the reaction Ru(C6H6)(tmm)* → Ru(CH2C(CH)CH2)(C6H6)* + H* on Ru(0001) precovered with 10.1 O per nm², 1.59 nm² cell, tmm: trimethylenemethane; RPBE//rev-vdW-DF2 (remark: the reactant is unbound in this method, so this means little); barrier height from the adsorbed reactant to the transition state: 1.28 eV
tantalum disilicide (P6222), vacancy-mediated migration of antimony, occupying the Si lattice site, associated with a missing Si atom; r2SCAN (remark: not checked against measurements); Eb(solute–vacancy), with Eb > 0 for attraction: 0.74 eV
Si-C bond oxidation of Si(OH)F2-CH2SiH3 (cluster model for SiC or SiCO) by aqueous H2O2, stepwise oxidative pathway, 1 M etchant, 3 added explicit waters; ωB97M-V/SMD//B3LYP-D4 (remark: this method missed its lab check; probably too high, as this functional overestimates saddles with a long O-O bond); ΔE(TS2) relative to separated reactants, C-O formation with Si-C and O-O cleavage and H transfer: 81.3 kJ/mol
bare W(110), band of the skeletal bend at C bonded to three C and Ru (the 2nd highest in wavenumber of 3 such; 2 modes per cell) at the reacting site after the step Ru(dmbd)(CO)3 → Ru(dmbd)(CO)2* + CO* (dmbd = 2,3-dimethylbutadiene), 1.1 nm² cell; r2SCAN+rVV10 (remark: such values missed their lab check in r2SCAN+rVV10; the product may have lower forms); lowest harmonic frequency in the band: 484 1/cm; harmonic frequency ω of the band's highest-frequency mode: 494 1/cm
Fe at the Mo(110)/TiN(111) coincidence interface with Ti-terminated TiN, one solute per 0.98 nm² of interface, lattice-matched at 14:13 surface cells with a 0.8° twist, mismatch strain of 0.2% and -2.7% taken up by TiN; r2SCAN (remark: this method missed its lab check; an idealized interface, with no sites tried inside the TiN); Rice-Wang embrittlement energy per solute atom, signed negative for embrittlers and positive for cohesion enhancers, solute ending up on the Mo fracture surface: -0.29 eV; change in the Griffith work of interfacial separation due to the solute (solute on the Mo fracture surface): -0.05 J/m²
hafnon (hafnium silicate), Ti_Hf-La_Hf complex, charge +1, spin 1, about C1 symmetry, nucleus: Hf with 8 O at 2.04 to 2.29 Å, 8.56 Å from the atom with the most spin; r2SCAN on HSE06 geometries; site spin magnetisation (Voronoi-cell integration): -0.011 electrons
uncoated AlN(10-10) substrate, ordered monolayer of the thiol C11H25NS (R-SH → RS* + H*, R = 11-aminoundecyl, H* on a surface anion), 4.32 molecules/nm², 2 per cell; optB88-vdW on rev-vdW-DF2 geometries (remark: this kind of calculation missed its lab check; such changes were mostly too negative); work function shift ΔΦ on coating (vacuum-level step, excluding band bending): -0.57 eV
uncoated RuAl(110) substrate, ordered monolayer of the amine C12H27N (R-NH2 → RNH2*, R = dodecyl), 3.99 molecules/nm², 1 per cell; BEEF-vdW on rev-vdW-DF2 geometries (remark: not checked against measurements; r2SCAN+rVV10's magnetism here may be an artefact); ΔE_rxn per molecule (vs uncoated surface + gas, negative if favourable): -1.33 eV; bare-substrate work function: 4.91 eV
solid Lu(C8H17N2)3 (C8H17N2 has SMILES CC[N-]C(C)=NC(C)(C)C), molecular crystal, space group P21/c, Z = 4 in the primitive cell, hypothetical structure based on the Gd analogue; r2SCAN-D4//rev-vdW-DF2 (remark: the same calculation in rev-vdW-DF2 missed its lab check on differences between like compounds); energy of sublimation in the static-lattice approximation: 131.6 kJ/mol; enthalpy of sublimation at 298 K, estimated as the static sublimation energy minus 2RT: 126.6 kJ/mol; static sublimation energy (D4 dispersion term only): 96.7 kJ/mol
α-cristobalite SiO2(101) slab terminated by 4.9 single Si–OH groups per nm² of surface, etch step (*O)3SiF + HF(g) → (*O)2SiF2 + *OH (HF breaking the Si-O back bond; biaxially strained by +2%), 1.70 nm² supercell; HSE06-D3(BJ)//r2SCAN+rVV10 with a CCSD(T) cluster correction (remark: r2SCAN+rVV10 missed its lab check on barriers; a higher saddle may lie on the way); energy barrier from the adsorbed reactants to the transition state: 1.77 eV; TS energy relative to isolated reactants: 1.06 eV; Ea (reverse): 1.09 eV
ordered ZnSe0.25S0.75 (P-43m), Re_Zn center, alloy with an ordered atomic arrangement; HSE06 (remark: spin-orbit coupling matters here, and is left out; less sure for a partly filled d or f shell; the host's gap may be too narrow); (+1/+2) thermodynamic transition level above the valence band edge: 0.68 eV; (+1/+2) thermodynamic transition level below the conduction band edge: 2.36 eV; (0/+1) thermodynamic transition level above the valence band edge: 1.86 eV; (0/+1) thermodynamic transition level below the conduction band edge: 1.18 eV
an O vacancy with added H near the interface of amorphous ZrO2 on amorphous Al2O3, 1.8 Å into the amorphous ZrO2 from interface 1; r2SCAN (remark: one site in one model; not checked against measurements); detachment energy of hydrogen as a free atom, with the charge state staying at +1: 3.34 eV; hydrogen binding energy (positive when bound, relative to the free atom) for EF at the bottom of the conduction band of amorphous ZrO2: 3.13 eV
16-formula-unit rock-salt MgO supercell with 1 Al_Mg and 1 N_O, lowest-energy configuration found, zero stress, space group I4mm, pseudocubic axes with a ≤ b ≤ c; PBEsol on r2SCAN+rVV10 geometries (remark: not checked against measurements); mean Mg Born charge Z* parallel to a: 1.96 e; site-averaged b-axis Born effective charge of magnesium: 1.97 e; ⟨Z*cc⟩ of Mg: 1.97 e; mean Al Born charge Z* parallel to a: 2.97 e; site-averaged b-axis Born effective charge of aluminum: 2.80 e; ⟨Z*cc⟩ of Al: 2.80 e
hydroxylated monoclinic HfO2(-111), with 2.3 terminal OH and 2.3 bridging OH per nm², reaction O-SiH3* + H2O → O-SiH2(OH)* + H2 (co-reactant's ligand exchange; following O-H* + SiH3(NiPr2) → O-SiH3* + HNiPr2; the grafted Si is bonded to two O of the surface), 1.31 nm² surface cell; HSE06-D3(BJ)//r2SCAN+rVV10 (remark: r2SCAN+rVV10 missed its lab check on barriers; a higher saddle may lie on the way; the barrier may be largely the molecule's release from another site); Ea (from the adsorbed state): 1.23 eV; TS energy relative to isolated reactants: -0.09 eV
α-phase Ga2O3 (R-3c) where H occupies 1.04% of the O sites, dopant density 6.5 × 10²⁰ cm⁻³, periodic neutral impurities, r2SCAN lattice of the undoped host, spin-orbit coupling neglected; TASK on r2SCAN geometries (remark: not checked against measurements); ΔE_VBM (doped minus undoped, host cores aligned): -0.017 eV; remaining spectral weight at the top of the valence band: 96 %; VBM weight on H: 0.0 %; change in CBM energy due to doping, with the host atom cores as reference: 0.049 eV; spectral weight retained by the conduction band edge: 97 %; percentage contribution of hydrogen to the conduction band minimum (CBM): 0.6 %
glassy InGaZnO4, reaction In-O + HBr → In-Br + H-O of one molecule with one In-O bond, d(In–O) = 2.07 Å, bond selected for a low-lying product, attacked In 6-fold coordinated by O, leaving O bonded to 1 Ga and 2 In, angles 98°, 159° to the bond; r2SCAN+rVV10 (remark: this method missed its lab check on reaction energies; a learned potential made the glass; other bonds change too; the search is unsure in glasses with a metal; the molecule falls apart with no barrier); energy of reaction from the separated gas molecule and glass, negative when energetically favored: -0.36 eV